Simulation summary

We ran r²SCAN on V-doped 4H-SiC (P6₃mc, 1.3×10²¹ cm⁻³, 2.78% of Si sites substituted) (uncharged dopants in a regular array, each on a quasi-cubic site next to 4 carbon atoms, r2SCAN lattice as before doping, mirror-only site symmetry, SOC ignored) (remark: not checked against measurements; another form is close in energy, and other methods may prefer it) and found that its calculated mean position of the third-lowest in-gap impurity band in the majority-spin channel above Ev is 2.57 eV, its calculated bottom of the third-lowest majority-spin impurity band in the gap (above the valence band edge) is 2.38 eV, its calculated top of the third-lowest majority-spin impurity band in the gap (above the valence band edge) is 2.87 eV, its filling fraction of the third-lowest majority-spin impurity band inside the gap is 0.0 %, its share on V of the third-lowest majority-spin impurity band in the gap is 53 % and its share on V's neighbors of the third-lowest majority-spin impurity band in the gap is 10 %.